Simulation summary

LDA gives Sc3AsS2Se4 (Cm) (+2.25% uniaxial strain along [010], other dimensions held) a calculated minimum direct energy gap of 0.944 eV.

HSE06 predicts that Cd4SnTe5 (R3m) (on the lattice of Cd4ZnTe5) (remark: without LO-TO splitting) has a maximum zone-center phonon frequency (no LO-TO splitting) of 175 1/cm.

r2SCAN gives AlB2-type ZrB2 (P6/mmm) (+1% biaxial strain in the (10-10) plane) (remark: without LO-TO splitting) a maximum zone-center phonon frequency (no LO-TO splitting) of 776 1/cm.

PBEsol gives Cu2HgGeTe2SSe (Cm) (-1.2% uniaxial strain along [001]) a volume per atom of 24.3 Å³ per atom.

EAM (force field) predicts that CoMo3 (Immm) (remark: without LO-TO splitting) has a maximum zone-center phonon frequency (no LO-TO splitting) of 269 1/cm.

PBEsol predicts that Ti3Mo2 (I4/mmm) has an E_form of -0.05 eV/atom.

LDA predicts that TaSiC2 (Pmn2_1) (remark: doubtful: it includes the strain energy of another functional's geometry) has an E_form of 0.10 eV/atom.

PBEsol predicts that MoNi5 (P-62m) has a C33 of 426.4 GPa, a C44 of 65.17 GPa, a Poisson's ratio (Hill) of 0.344, an isotropic aggregate VP of 6.144 km s⁻¹, a transverse sound velocity vt of the polycrystalline aggregate of 2.997 km s⁻¹ and an elastic Debye temperature θD of 449.6 K.

r2SCAN predicts that RbNaLiSb (R3m) (remark: doubtful) has a mh* (harmonic average over directions) of 0.543 mₑ.

r2SCAN+rVV10 gives HgGaBr (P3m1) (on the lattice of HgGaCl) a calculated band gap Eg of 0.00 eV.

mBEEF gives wurtzite SiC (+4.5% shear strain between [11-20] and [1-100]) a strain energy of 14.01 meV atom⁻¹ and a shear stress of 9.727 GPa.

LDA gives In3Al3P5Bi (P3m1) a volume per atom of 23.8 Å³ per atom.